DFT results

the reaction CH2CCH2* → CH2CCH* + H* on Mo(111) | RPBE//rev-vdW-DF2 (remark: not checked against measurements) | reaction energy (each species adsorbed separately) -0.56 eV
CH2NH* on ScSi(010) (Sc/Si termination, cell with c < a < b) | detailed balance with unit sticking on r2SCAN+rVV10//rev-vdW-DF2 (remark: the same calculation in rev-vdW-DF2 missed its lab check on binding energies) | log10 of the desorption rate constant in s⁻¹ (200 °C) -3.1 | log10 of the desorption rate constant in s⁻¹ (300 °C) 0.3 | log10 of the desorption rate constant in s⁻¹ (400 °C) 2.7
platinum dialuminide (PtAl2) (Fm-3m), fluorite-type structure, in tension along [100], other stresses relaxed | DFT-r2SCAN (remark: not checked against measurements; approximate; only a few wavevectors were tested) | true stress at the first instability (an elastic one) 7.39 GPa | engineering tensile strain at the first instability 8.9 %
CHCHCHCCHCO adsorbed on Ir(111) | rev-vdW-DF2 | net Bader charge on the adsorbate -0.86 e | work function change on adsorption (one adsorbate per 1.03 nm²) -0.75 eV | highest harmonic wavenumber of the adsorbate 3022 cm-1
a-TiO2 (4.1 OH/nm²), butanal adsorbed, 1.46 nm² cell | HSE06-D3(BJ)//r2SCAN+rVV10 (remark: not checked against measurements; one patch of a glass that a learned potential made) | molecular adsorption energy (negative if bound) -1.23 eV
hydrogenated amorphous silicon carbon nitride (SiCN:H) with 39 at.% H (model composition Si36N22C28H54), reaction Si-N + HF → Si-F + H-N of one molecule with one Si-N bond, at one 1.77 Å bond picked for a low transition state, with the attacked Si bonded to 1 H and 3 N, and the leaving N to 1 H and 2 Si at angles of 114° and 126° to the bond | r2SCAN+rVV10 (remark: barely checked against measurements; the glass is a bond-switching model; probably about 0.2 eV too low, to judge by coupled cluster on molecules; the highest of 2 saddles) | transition-state energy (relative to the free gas and the empty glass) -0.36 eV | activation barrier (from the molecule's lowest state beside the bond) 0.41 eV
water-induced Al–Sb bond scission in aqueous Al(OH)2(H2O)-SbH2 (a molecular model of AlSb), 3 further explicit waters, in pure water, hydrolysis | ωB97M-V/SMD//B3LYP-D4 (remark: this method missed its lab check; includes the metal's uptake of water; the metal may hold too few waters) | electronic energy of the reactant complex relative to the separated reactants -63.7 kJ/mol | electronic energy of the first transition state relative to the separated reactants (Al-Sb breaks) -48.8 kJ/mol | electronic energy of the intermediate relative to the separated reactants (with the bond broken and no new group other than water on the metal) -53.3 kJ/mol | electronic energy of the second transition state relative to the separated reactants (H transfer) -35.6 kJ/mol | electronic energy of the product complex relative to the separated reactants -119.0 kJ/mol
cleavage of the Si–O bond in Si(OH)F2-OH by aqueous H3PO4, 3 further explicit waters, etchant at 1 mol/L, associative path | PBE0-D3(BJ)/SMD//B3LYP-D4 (remark: this method missed its lab check; the change with temperature is unreliable) | log10 of the Eyring rate per bond in s⁻¹ (80 °C, 1 mol/L of etchant) 6.0 | log10 of the Eyring rate per bond in s⁻¹ (160 °C, 1 mol/L of etchant) 5.3
bare (111)-oriented copper surface, C atom (in C4H13AlN; bonded to 3 H and C) of reacted AlH3(NEtMe2) (split into C4H13AlN (on Cu) and H (on Cu)), coverage 1.14 per nm² | r2SCAN ΔSCF on r2SCAN+rVV10 geometries (remark: not checked against measurements; other products may be lower; the hole is probably overscreened in this small cell) | core-level C 1s binding-energy shift (relative to C bonded to 3 H and C in gaseous AlH3(NEtMe2), after adding the adsorbate-free surface's work function) -0.68 eV | final-state (screening) part of the C 1s shift (relative to C bonded to 3 H and C in gaseous AlH3(NEtMe2), after adding the adsorbate-free surface's work function) -1.81 eV
InGaZnO4 with an amorphous structure, Zn atom (bonded to 4 O; 2.50 Å from the defect) at interstitial H (charge +1; as a hydroxyl; nearest metals In at 2.5 Å, Ga at 2.5 Å, Zn at 2.5 Å, In at 2.5 Å and In at 3.0 Å) | DFT-r2SCAN (remark: not checked against measurements; a learned potential made the glass; without the cell's charged background, about 0.2 eV higher per unit of positive charge; with the core hole its sign may differ) | initial-state Zn 1s binding-energy shift (relative to its element's mean in the defect-free film) 0.46 eV | initial-state Zn 1s binding-energy shift (relative to the same atom without the defect) 0.52 eV
sapphire (aluminium oxide), P-on-Al substitution (P_Al), charge +2, no free-carrier scattering, 1e20 defects/cm³ | HSE06 (partly with r2SCAN force constants) + T-matrix and Boltzmann transport (remark: the same calculation in r2SCAN missed its lab check on dopants that give free carriers) | mean phonon-defect scattering rate from the mass change alone (2 THz) 0.0016 ns⁻¹ | mean phonon-defect scattering rate from the mass change alone (3 THz) 0.0091 ns⁻¹ | mean phonon-defect scattering rate from the mass change alone (4 THz) 0.033 ns⁻¹ | mean phonon-defect scattering rate from the mass change alone (6 THz) 0.30 ns⁻¹ | mean phonon-defect scattering rate from the mass change alone (8 THz) 1.8 ns⁻¹ | mean phonon-defect scattering rate from the mass change alone (12 THz) 2.4 ns⁻¹
gas-phase reaction [LaMe3]2 → 2 LaMe3 | ωB97M(2)//PBE0-D3(BJ) (remark: not checked against measurements) | dissociation enthalpy at 298 K 236.7 kJ/mol
an isolated pair of neutral Pb and Bi atoms, lowest electronic state found, spin-unrestricted | scalar-relativistic r2SCAN (remark: spin-contaminated, so the true ground state's may differ) | net number of unpaired spins (0.9 Å apart) 1
diamond (carbon), substitutional Cl atom (Cl_C), charge -2, spin 1/2, about Cs symmetry, nucleus: C with 4 C at 1.53 to 1.55 Å, 2.34 Å from the atom with the most spin, mean of 2 alike | r2SCAN on HSE06 geometries | net spin on the atom (in its Voronoi cell) 0.028 electrons
beta-silicon nitride, defect pair of a Ge-on-Si substitution and O at an interstitial site (Ge_Si–O_i), charge 0, atom: N with 1 O at 1.51 Å, 2 Si at 1.77 to 1.83 Å and 1 Ge at 1.88 Å, 1.5 Å from the defect | DFT-r2SCAN | Bader charge of N (ground state) -1.40 e | change in the Bader charge of N (from the perfect crystal) 0.93 e
electron-impact ion-pair formation from gas-phase Rh(CO)(PH3) producing Rh(CO)⁻ and PH3⁺ | B2GP-PLYP-D3(BJ)//ωB97X-D3(BJ) (remark: not checked against measurements) | thermochemical threshold energy at 0 K 9.63 eV